{"compound": "tetragonal MgAl2", "space_group": "I41/amd, No. 141", "method": "LAK", "remark": "not checked against measurements", "total Fermi surface area, summed over both spins [Å⁻²]": 39.4, "v_F (Fermi-surface average) [×10⁵ m/s]": 12.3, "g(E_F), electronic density of states per atom at the Fermi level [states/(eV atom)]": 0.378}
{"compound": "4H-SiC", "space_group": "P63mc", "system": "Sr on Si's site, on the 2a site with 4 C neighbours at a mean 1.88 Å", "method": "DFT-HSE06", "remark": "the host's gap may be too narrow", "(2−/−) double acceptor level above the valence band [eV]": 1.78, "(2−/−) double acceptor level below the conduction band [eV]": 1.36}
{"compound": "gas-phase reaction V(NMe2)4 + HF → VF(NMe2)3 + HNMe2", "method": "transition-state theory on PBE0-D3(BJ)", "remark": "not checked against measurements; the reactants first form a complex; the barrier from the reactants' complex may be much higher", "log10 of the reaction frequency per molecule (s⁻¹) in 100 Pa of co-reactant at 200 °C": 6.4, "log10 of the reaction frequency per molecule (s⁻¹) in 100 Pa of co-reactant at 300 °C": 5.7, "log10 of the reaction frequency per molecule (s⁻¹) in 100 Pa of co-reactant at 400 °C": 5.3}
{"compound": "an extra O atom in amorphous Ta36Si14N50", "system": "mean over cells, no tunneling", "method": "r2SCAN + harmonic transition-state theory", "remark": "not checked against measurements; one hop may have a higher saddle; the chain of hops may not join up in DFT; the glass itself settled at a site, which makes this unsure; a cell of the glass isn't fully settled; leaves out a cell with no converged saddle; for H in metallic glasses such barriers are mostly above the measured ones; a learned potential made the glass; may be off by several orders of magnitude", "lg(D/(m²·s⁻¹)) at 25 °C": -51.5, "lg(D/(m²·s⁻¹)) at 100 °C": -42.5, "lg(D/(m²·s⁻¹)) at 400 °C": -26.5}
{"compound": "Si3Ge (P-4m2) doped with antimony to 3.8×10²⁰ cm⁻³ (3.12% of the germanium sites)", "system": "ordered alloy, neutral dopants in a periodic supercell, undoped r2SCAN lattice parameters, without SOC", "method": "HSE06 on r2SCAN geometries", "remark": "not checked against measurements", "rms electron–defect scattering matrix element of the dopant multiplied by supercell volume Ω, for q = 0.57 Å⁻¹ at 0.21 eV from the conduction band edge [eV Å³]": 4}
{"compound": "OH group replacing one Se atom in a suspended 1T-ZrSe2 monolayer", "method": "dielectric-dependent range-separated hybrid r2SCAN", "remark": "a shallow level, mostly set by the cell's size; depends on the cell's size; one charge is never the lowest in HSE06 (negative U); such values missed their lab check", "(0/+) donor level above the valence band [eV]": 1.32, "(0/+) donor level below the conduction band [eV]": 0.50, "(+1/0) charge transition level relative to the vacuum level [eV]": -5.18}
{"compound": "N vacancy near the interface of Si3N4 on the polar faces of Al0.25Ga0.75N", "system": "3.4 Å into the amorphous Si3N4 from interface 1, the metal face, (0001), of Al0.25Ga0.75N against Si3N4, at a site bonded to 3 Si", "method": "DFT-HSE06", "remark": "one site in one model; includes a wider rearrangement of the stack; this method missed its lab check", "ε_vert(0→-1) − E_VBM(Al0.25Ga0.75N) [eV]": 3.87, "Franck-Condon relaxation energy in charge state -1 after the vertical transition from 0 [eV]": 0.90, "ε_vert(-1→0) − E_VBM(Al0.25Ga0.75N) [eV]": 2.08, "Franck-Condon relaxation energy in charge state 0 after the vertical transition from -1 [eV]": 0.89, "configuration coordinate displacement ΔQ for the 0/-1 transition [amu^½ Å]": 2.2}
{"compound": "hydrolytic Si–N scission mediated by aqueous NH3 in a SiF3-NHSiH3 cluster representing silicon nitride", "system": "3 additional explicit water molecules, 1 M etchant, associative mechanism", "method": "PBE0-D3(BJ)/SMD//B3LYP-D4", "remark": "this method missed its lab check", "reactant-complex free energy at 25 °C, referenced to the free reactants [kJ mol⁻¹]": 21.1, "Gibbs free energy of the first intermediate (adduct) relative to the separated reactants at 25 °C [kJ mol⁻¹]": 7.0, "Gibbs free energy of the second intermediate (adduct) relative to the separated reactants at 25 °C [kJ mol⁻¹]": -37.6, "TS3 free energy referenced to the free reactants (H transfer, 25 °C) [kJ mol⁻¹]": -9.4, "free energy of adduct intermediate IM3 with respect to the isolated reactants at 25 °C [kJ mol⁻¹]": -14.3, "G(INT4, adduct) − G(separated reactants) at 25 °C [kJ mol⁻¹]": -9.8}
{"compound": "elementary step SiCl3F* + * → SiCl2F* + Cl* on tetragonal WSi2(112) with Si termination", "method": "harmonic transition-state theory on rev-vdW-DF2", "remark": "this method missed its lab check on barriers; DFT didn't follow the whole path; the saddle is mainly another motion than the bond's breaking", "log10(k_1/s⁻¹), forward step, T = 200 °C": 8.7, "log10(k_1/s⁻¹), forward step, T = 300 °C": 9.3, "log10(k_1/s⁻¹), forward step, T = 400 °C": 9.7, "log10 of the site-normalized backward rate constant in s⁻¹ at unit coverages, 300 °C": -2.9, "reactive sticking coefficient at 300 °C (log10)": -3.7}
{"compound": "CH3 on the Si-terminated IrSi(011) surface (axes b < a < c)", "method": "detailed balance with unit sticking on r2SCAN+rVV10//rev-vdW-DF2", "remark": "the same calculation in rev-vdW-DF2 missed its lab check on binding energies", "desorption rate constant at 200 °C, log10(k/s⁻¹)": -11.4, "desorption rate constant at 300 °C, log10(k/s⁻¹)": -6.7, "desorption rate constant at 400 °C, log10(k/s⁻¹)": -3.3}
{"compound": "amorphous Al2O3 with 7.2 OH per nm²", "system": "surface O atom (bonded to 3 Al, and to Zr of the adsorbate; 1.8 Å below the adsorbate-free surface's top heavy atom) beside intact adsorbed ZrCl4, coverage 0.90 per nm²", "method": "r2SCAN ΔSCF on r2SCAN+rVV10 geometries", "remark": "its lab check passed, but had no case like this; one small patch, and a learned potential made the glass; the surface is metastable, as it has a lower form; a bond of the surface opens", "oxygen 1s ionisation energy referred to the adsorbate-free surface's vacuum level after calibration against a single measured line [eV]": 535.93, "O 1s binding energy shift relative to the substrate peak [eV]": -0.11, "initial-state contribution to the O 1s core-level shift relative to the substrate peak [eV]": 0.13, "final-state component of the O 1s CLS (referenced to the substrate line) [eV]": -0.24}
{"compound": "tetragonal MoSi2", "space_group": "I4/mmm, No. 139", "system": "magnesium atom occupying a molybdenum lattice site", "method": "DFT-r2SCAN", "remark": "not checked against measurements", "E_f − E_f,min for Mg sites, Mo-rich limit bounded by zero native defect formation energy [eV]": 5.94, "E_f − E_f,min for Mg sites, Si-rich limit bounded by zero native defect formation energy [eV]": 0.00, "E_f − E_f,min for Mg sites at mid-range chemical potentials [eV]": 1.52}
{"compound": "amorphous GaZnO_x (Ga/Zn = 1/5)", "system": "Zn atom (bonded to 4 O; 3.52 Å from the defect) at interstitial H (charge +1; as a hydroxyl; nearest metals Ga at 2.3 Å, Zn at 2.6 Å, Ga at 2.7 Å, Zn at 2.9 Å and Zn at 3.1 Å)", "method": "LAK on r2SCAN geometries", "remark": "such values missed their lab check; a learned potential made the glass", "⁶⁷Zn C_Q [MHz]": 27.3}
{"compound": "a free-standing (011) film of 8 cation layers cut from polar orthorhombic (Pca21) HfO2", "system": "polar axis c, at +1.5% biaxial strain, bare", "method": "r2SCAN+rVV10", "remark": "not checked against measurements", "parent-crystal energy at the film's strain, referenced to the bulk monoclinic P21/c phase at zero strain [meV per cation]": 63.0}
{"compound": "an isolated pair of neutral Li and Sr atoms", "system": "lowest electronic state found, the interaction energy over the bare nuclei's repulsion", "method": "scalar-relativistic r2SCAN", "remark": "not checked against measurements", "screening function at an interatomic distance of 0.35 Å": 0.156, "screening function at an interatomic distance of 0.4 Å": 0.131, "screening function at an interatomic distance of 0.45 Å": 0.109, "screening function at an interatomic distance of 0.5 Å": 0.0908, "screening function at an interatomic distance of 0.6 Å": 0.0645, "screening function at an interatomic distance of 0.7 Å": 0.0479}
{"compound": "amorphous InZnO_x (In/Zn = 1/2)", "system": "In atom (neighbours O at 2.13, 2.13, 2.17, 2.20, 2.25 and 2.35 Å; nearest metal Zn at 3.11 Å; 5.24 Å from the defect) at an O vacancy holding one H (charge 0; as H on metal; the missing O was bonded to 3 Zn; nearest metals Zn at 1.6 Å, Zn at 1.7 Å, Zn at 2.8 Å, Zn at 3.1 Å and In at 3.2 Å)", "method": "LAK on r2SCAN geometries", "remark": "a learned potential made the glass; this form is never the stable one in HSE06", "s-projected atomic spin population (PAW sphere) [electrons]": 0.001, "atomic p spin population (PAW sphere) [electrons]": 0.000, "spin-up minus spin-down d occupation in the atom's PAW sphere [electrons]": 0.000}
{"compound": "tetragonal P42/nmc ZrO2 co-doped with Y on 3.12% of cation sites and F on 1.56% of anion sites", "system": "fully relaxed, single Zr31YO63F SQS", "method": "DFT-PBEsol", "remark": "not checked against measurements", "orientationally averaged ε_∞": 5.51}
{"compound": "clean RuAl(110) surface", "system": "reacted ZnMe2 (split into CH3Zn (on Ru) and CH3 (on Al and Ru)), 1.00 nm⁻² coverage", "method": "r2SCAN on r2SCAN+rVV10 geometries", "remark": "other products may be lower", "adsorbate-modified work function [eV]": 4.61}
{"compound": "reaction Co(EtCp)* + O* → Co* + cyclo[C(CH2CH3)(O)CHCHCHCH]* on Co(0001)", "method": "RPBE//rev-vdW-DF2", "remark": "this method puts whole depositions too far uphill", "energy change of the surface reaction, each species adsorbed on its own [eV]": 1.81}
{"compound": "gas-phase reaction Ta(NtBu)F3 → Ta(NtBu)F2 + F", "method": "a collision-limit estimate on r2SCAN-D4//PBE0-D3(BJ)", "remark": "not checked against measurements", "log10 of the upper limit to the high-pressure-limit rate constant (s⁻¹) at 200 °C": -50.6, "log10 of the upper limit to the high-pressure-limit rate constant (s⁻¹) at 300 °C": -38.6, "log10 of the upper limit to the high-pressure-limit rate constant (s⁻¹) at 400 °C": -30.1}
{"compound": "MoCl5 adsorbed on bare α-quartz SiO2(0001), closed by siloxane bridges", "system": "coverage 0.70 per nm², intact", "method": "r2SCAN+rVV10", "sum of the net atomic Bader charges over the adsorbate [e]": 0.01, "adsorption-induced change in vacuum level, ΔE_vac [eV]": -0.34, "size of the Hirshfeld-partitioned spin moment on the adsorbed species [μB]": 0.99}
{"compound": "amorphous InGaZnO4 generated with a cooling rate of 270 K/ps", "system": "O atom (bonded to 2 In and 1 Zn; to 2 In and 2 Zn without the defect; 2.99 Å from the defect) at an O vacancy holding one H (charge +1; as H on metal; the missing O was bonded to 1 In, 1 Ga and 2 Zn; nearest metals Zn at 1.6 Å, In at 2.2 Å, Zn at 2.6 Å, Ga at 3.1 Å and In at 3.4 Å)", "method": "HSE06 on r2SCAN geometries", "remark": "such values missed their lab check; a learned potential made the glass; includes a lasting rearrangement of the glass", "oxygen-17 quadrupolar coupling C_Q [MHz]": 4.54}
{"compound": "ZnEt2 adsorbed on hydroxylated bixbyite In2O3(111), with 3.4 bridging OH per nm²", "system": "coverage 0.56 per nm², reacted: split into ZnC2H5 (on O) and C2H5 (on O), 1 Zn-C bond opened", "method": "RPBE-D3//r2SCAN+rVV10", "remark": "not checked against measurements; electrons probably enter the slab's conduction band, so it's sensitive to the cell and method; other products may be lower", "energy change on reactive adsorption of the gas-phase molecule (negative if exothermic) [eV]": -1.59}
{"compound": "a-InGaZnO (In:Ga:Zn = 4:1:1)", "system": "O atom (bonded to 4 In; 2.71 Å from the defect) at interstitial H (charge -1; as H on metal; nearest metals In at 1.8 Å, In at 2.0 Å, In at 2.9 Å, In at 3.0 Å and Ga at 3.0 Å)", "method": "HSE06 on r2SCAN geometries", "remark": "such values missed their lab check; a learned potential made the glass; usually not the lowest form at this charge", "oxygen-17 quadrupolar coupling C_Q [MHz]": -2.16}